gaseous GeH(OMe)⁻, doublet, anion of: hydrido(methoxo)germanium | ωB97X-D3(BJ) | central atom–ligand distance d(Ge–H) 1.632 Å | interatomic distance d(Ge-O) 1.886 Å | ∠H–Ge–O 95 °
gaseous GeH3 | PBE0-D3(BJ) | Ge-L bond length (L bound through H) 1.531 Å | central Ge atomic charge from intrinsic atomic orbitals 0.21 e | q_Bader(Ge), central atom 0.98 e
the second transition state in the aqueous oxidation of the Ge-H bond of GeH(SiH3)F-H (a cluster model of SiGe) by peracetic acid, 3 further explicit waters, etchant at 1 mol/L, multistep oxidation; at this point: Ge-O forms, H-O forms, Ge-H breaks and O-O breaks | B3LYP-D4/C-PCM | germanium–hydrogen separation along the bond to the leaving group 1.633 Å | magnitude of the imaginary vibrational frequency 784 1/cm | Ge···O distance for the bond being formed 2.996 Å | angle between the forming bond and the leaving-group bond 6 °
the transition state in the aqueous oxidation of the Ge-H bond of GeH(GeH3)2-H (a cluster model of germanium) by H2O2 with HCl, 3 further explicit waters, etchant at 1 mol/L, its parts already together, one-step oxidation; at this point: Ge-O forms, H-O forms, Ge-H breaks and O-O breaks | B3LYP-D4/C-PCM | germanium–hydrogen separation along the bond to the leaving group 1.620 Å | magnitude of the imaginary vibrational frequency 796 1/cm | Ge···O distance for the bond being formed 3.048 Å | angle between the forming bond and the leaving-group bond 9 °
intermediate in the aqueous cleavage of the Ge-H bond of GeH(GeH3)F-H (a cluster model of germanium) by F⁻, 3 further explicit waters, etchant at 1 mol/L, associative path; at this point: adduct | B3LYP-D4/C-PCM | germanium–hydrogen separation along the bond to the leaving group 1.537 Å
gaseous GeH3(NCO), name: (isocyanato)germane | ωB97X-D3(BJ) | central atom–ligand distance d(Ge–H) 1.531 Å | interatomic distance d(Ge-N) 1.838 Å | smallest H–Ge–H valence angle 111 ° | θ_max(H–Ge–H) 112 ° | minimum bond angle θ(H–Ge–N) 107 ° | max. bond angle H-Ge-N 108 °
gas-phase reaction between GeH4 and GeH2 yielding the insertion product GeH3GeH3 | ωB97X-D3(BJ) | Ge–H distance in the product (broken bond) 3.27 Å | Mayer bond order of the broken Ge-H bond in the product 0.00 | Ge-Ge distance (new bond in the product) 2.40 Å | Ge-Ge Mayer bond order (new bond in the product) 0.97 | newly formed Ge–H bond distance in the product 1.54 Å | MBO of the newly formed Ge–H bond in the product 0.96
gaseous GeH3(OiPr)⁺, doublet, cation of: isopropoxygermane | ωB97X-D3(BJ) | central atom–ligand distance d(Ge–H) 1.525 Å | interatomic distance d(Ge-O) 1.918 Å | smallest H–Ge–H valence angle 115 ° | θ_max(H–Ge–H) 117 ° | minimum bond angle θ(H–Ge–O) 99 ° | max. bond angle H-Ge-O 102 °
gaseous GeH3(SH) | PBE0-D3(BJ) | Ge-L bond length (L bound through H) 1.527 Å | Ge-L bond length (L bound through S) 2.222 Å | central Ge atomic charge from intrinsic atomic orbitals 0.46 e | q_Bader(Ge), central atom 1.42 e
gaseous GeH2(NMe3), name: dihydrido(trimethylamine)germanium | ωB97X-D3(BJ) | central atom–ligand distance d(Ge–H) 1.596 Å | interatomic distance d(Ge-N) 2.148 Å | H-Ge-H bond angle 93 ° | ∠H–Ge–N 88 °
gaseous GeHCl⁺, doublet, cation of: chlorogermylene | ωB97X-D3(BJ) | interatomic distance d(Ge-H) 1.571 Å | interatomic distance d(Ge-Cl) 2.049 Å | ∠Cl–Ge–H 116 °
intermediate in the aqueous oxidation of the Ge-H bond of Ge(SiH3)2F-H (a cluster model of SiGe) by H2O2, 3 further explicit waters, etchant at 1 mol/L, multistep oxidation; at this point: adduct | B3LYP-D4/C-PCM | germanium–hydrogen separation along the bond to the leaving group 1.540 Å | length of the new Ge-O bond 2.010 Å | bond angle between the newly attached and departing groups 85 °
gaseous GeH2(PH3) | PBE0-D3(BJ) | Ge-L bond length (L bound through H) 1.590 Å | Ge-L bond length (L bound through P) 2.403 Å | central Ge atomic charge from intrinsic atomic orbitals -0.15 e | q_Bader(Ge), central atom 0.66 e
gaseous GeH2Me2, name: dimethylgermane | ωB97X-D3(BJ) | central atom–ligand distance d(Ge–H) 1.541 Å | central atom–ligand distance d(Ge–C) 1.954 Å | C-Ge-C bond angle 110 ° | ∠C–Ge–H 110 ° | H-Ge-H bond angle 108 °
second intermediate in the aqueous cleavage of the Ge-H bond of Ge(GeH3)F2-H (a cluster model of germanium) by F⁻, 3 further explicit waters, etchant at 1 mol/L, associative path; at this point: adduct | B3LYP-D4/C-PCM | germanium–hydrogen separation along the bond to the leaving group 1.569 Å | length of the new Ge-O bond 2.255 Å | bond angle between the newly attached and departing groups 85 °
second transition state in the aqueous oxidation of the Ge-H bond of GeH(SiH3)F-H (a cluster model of SiGe) by H2O2, 3 further explicit waters, etchant at 1 mol/L, multistep oxidation; at this point: H-O forms, Ge-H breaks and O-O breaks | B3LYP-D4/C-PCM | germanium–hydrogen separation along the bond to the leaving group 1.622 Å | magnitude of the imaginary vibrational frequency 748 1/cm